Relaxed structures from a DFT study of the aqueous cleavage of the Si-O bond of Si(OSiH3)(OH)2-OSiH3 (a cluster model of SiO2) by H3PO4; no further explicit waters

They can include metastable forms and fragments. Learned potentials proposed many of the starting structures.

The reactants' complex (11 H, 8 O, 1 P and 3 Si atoms, singlet), relaxed in B3LYP-D4 in a continuum of water:
23
pbc="F F F"
O 0.175 -1.198 1.086
Si 0.917 -0.318 -0.086
O 1.033 1.147 0.647
O 2.37 -0.915 -0.435
Si 3.437 -1.551 -1.527
O 0.041 -0.252 -1.436
Si -1.319 0.11 -2.299
O -2.455 1.166 0.823
P -2.069 1.234 2.367
O -0.786 2.138 2.331
O -1.648 -0.226 2.784
O -3.106 1.765 3.267
H 0.021 -2.145 0.947
H 1.489 1.874 0.193
H 3.749 -2.94 -1.121
H 2.832 -1.538 -2.879
H 4.666 -0.726 -1.507
H -1.088 -0.333 -3.692
H -1.556 1.571 -2.264
H -2.479 -0.61 -1.725
H -3.202 0.579 0.609
H -0.058 1.817 1.725
H -0.965 -0.648 2.19

The products' complex (11 H, 8 O, 1 P and 3 Si atoms, singlet), relaxed in B3LYP-D4 in a continuum of water:
23
pbc="F F F"
O -0.205 -1.845 3.064
Si 0.011 -0.983 1.711
O -0.778 0.452 1.714
O 1.593 -0.822 1.512
Si 2.898 -0.226 0.688
O -1.783 1.425 -0.617
Si -1.029 2.679 -1.419
O -0.823 -3.226 -1.65
P -0.748 -1.854 -1.126
O -1.994 -1.006 -1.553
O 0.551 -1.03 -1.517
O -0.662 -1.791 0.442
H -1.454 1.181 0.284
H -0.581 1.116 2.395
H 3.932 0.108 1.693
H 2.507 0.99 -0.059
H 3.407 -1.263 -0.234
H -1.589 2.67 -2.787
H 0.437 2.465 -1.455
H -1.323 3.967 -0.747
H -1.976 -0.042 -1.248
H -1.101 -2.036 3.38
H 0.709 -0.927 -2.472

An intermediate (11 H, 8 O, 1 P and 3 Si atoms, singlet), relaxed in B3LYP-D4 in a continuum of water:
23
pbc="F F F"
O 0.289 0.671 -2.063
Si 0.155 -0.001 -0.568
O -0.163 -1.619 -0.428
O 0.758 0.788 0.734
Si 0.157 1.589 2.053
O 2.095 -0.49 -0.835
Si 3.345 -0.114 0.267
O -3.169 -0.428 -1.83
P -2.898 -0.212 -0.273
O -2.715 -1.651 0.367
O -1.505 0.46 -0.282
O -3.963 0.537 0.418
H 2.342 -0.838 -1.71
H 0.571 -2.249 -0.468
H 1.319 1.912 2.91
H -0.791 0.724 2.792
H -0.522 2.836 1.631
H 4.543 -0.747 -0.327
H 3.523 1.346 0.357
H 3.018 -0.725 1.567
H -4.038 -0.811 -2.043
H -1.817 -2.01 0.153
H -0.535 1.033 -2.423

An intermediate (11 H, 8 O, 1 P and 3 Si atoms, singlet), relaxed in B3LYP-D4 in a continuum of water:
23
pbc="F F F"
O 1.848 -0.7 1.152
Si 0.564 -0.009 0.365
O -0.172 1.388 0.949
O -0.381 -0.923 -0.677
Si -0.249 -1.031 -2.334
O 1.44 0.734 -0.885
Si 2.53 1.773 -1.501
O -0.453 -0.882 1.814
P -1.951 -0.854 1.942
O -2.449 0.627 2.024
O -2.622 -1.605 0.745
O -2.535 -1.614 3.168
H 2.699 -0.545 0.718
H -0.017 2.184 0.42
H -0.532 0.265 -2.992
H 1.082 -1.534 -2.739
H -1.285 -2.012 -2.737
H 2.555 1.628 -2.977
H 2.17 3.174 -1.158
H 3.889 1.49 -0.966
H -2.407 -1.2 4.042
H -1.724 1.217 1.654
H -2.002 -1.569 -0.028
